Calculated properties

Compound  Symmetry  System  Method  Remark  Result
ZrSiO4  I41/amd  Sn on Zr's site  DD-RSH-CAM  this charge state isn't settled  shortest Sn–O bond length, q = -2 2.33 Å; magnitude of the Sn displacement from its lattice site for defect charge -2 0.00 Å
ferroelectric LiNbO3  R3c  Sn on Li's site  DFT-r2SCAN  -  shortest Sn–O bond length, q = +3 2.02 Å; magnitude of the Sn displacement from its lattice site for defect charge +3 0.01 Å; shortest Sn–O bond length, q = +1 2.24 Å; magnitude of the Sn displacement from its lattice site for defect charge +1 0.32 Å
m-zirconium dioxide  -  tin-on-zirconium substitution  DFT-r2SCAN  this charge state isn't settled  shortest Sn–O bond length, q = +2 2.03 Å; magnitude of the Sn displacement from its lattice site for defect charge +2 0.21 Å; shortest Sn–O bond length, q = +1 2.04 Å; magnitude of the Sn displacement from its lattice site for defect charge +1 0.13 Å
B-niobium(V) oxide  C2/c  tin-on-niobium substitution  DFT-r2SCAN  -  shortest Sn–O bond length, q = +1 1.95 Å; magnitude of the Sn displacement from its lattice site for defect charge +1 0.19 Å; shortest Sn–O bond length, q = 0 2.00 Å; magnitude of the Sn displacement from its lattice site for defect charge 0 0.16 Å; shortest Sn–O bond length, q = -1 1.98 Å; magnitude of the Sn displacement from its lattice site for defect charge -1 0.12 Å